DFT results

DFT (r2SCAN) run on InGaZnO4 in the amorphous state, In atom (neighbours O at 2.08, 2.17, 2.35 and 2.48 Å; nearest metal Ga at 2.97 Å; 1.99 Å from the defect) with the most spin in its sphere at an O vacancy holding one H (charge 0; as H on metal; the missing O was bonded to 1 In, 1 Ga and 1 Zn; nearest metals Ga at 1.8 Å, In at 2.0 Å, Zn at 2.5 Å, Zn at 2.8 Å and Ga at 3.6 Å) (remark: not checked against measurements; a learned potential made the glass; it may ionize in a larger cell; this method's Ga and In couplings were 30 to 70% too small in two measured radicals; the isotropic part lacks core polarization; this form is never the stable one in HSE06) finished: isotropic ¹¹⁵In hyperfine coupling = 5699 MHz, principal ¹¹⁵In hyperfine value (smallest in size) = 5624 MHz, principal ¹¹⁵In hyperfine value (middle in size) = 5626 MHz, principal ¹¹⁵In hyperfine value (largest in size) = 5848 MHz